Computed values

- NaCuCdS2 in P3m1, at p = 6 GPa: PBEsol electron band mass 0.15 mₑ
- Mg4Zn4S7Se in P3m1, under biaxial strain of +3% in the (10-10) plane, other dimensions fixed: AM05 calculated band gap E_g 1.8 eV
- MnPt3Ni12 in P4/mmm: HSE06 (remark: doubtful: it includes the strain energy of another functional's geometry) ΔE_f -0.2 eV per atom
- Nb2TiO6 in C2/c: r2SCAN calculated band gap E_g 0.0 eV
- NbAu5 in Cmmm, +2% (001) biaxial strain: PET-OMat-S (machine-learned potential) mean atomic volume 18 Å³/atom
- silver difluoride in Cmce: rVV10 (remark: doubtful: a missing or small moment may come from starting with too little spin, or none) electronic density of states near the Fermi level (within about 0.2 eV) 0.640 states/eV per atom
- W3AgO8 in C2/m: AM05 electronic density of states near the Fermi level (within about 0.4 eV) 0.310 states/eV per atom
- Sr2Rh2GeSi in P4mm, -2% (001) biaxial strain: PET-OMat-S (machine-learned potential) strain energy 7.533 meV atom⁻¹, average in-plane stress (tensile positive) -2.368 GPa
- bcc SF6 in Im-3m, at 6 GPa: LC-ωPBE calculated band gap E_g 15.5 eV
- Li2SiWO6 in R-3, R-3 ordering, 100% unlike pairs: revTPSS electron band mass 1.18 mₑ
- MnFe5 in Amm2: PET-OMat-S (machine-learned potential) (remark: without LO-TO splitting) highest phonon wavenumber at q = 0 (without LO–TO splitting) 291 cm⁻¹
- germanium monotelluride in I4/mmm: HSE06 calculated band gap E_g 0.0 eV [experiment: GeTe (R3m): optical gap 0.8 eV (crystalline, approximate absorption edge, probably Burstein-shifted above the true gap)]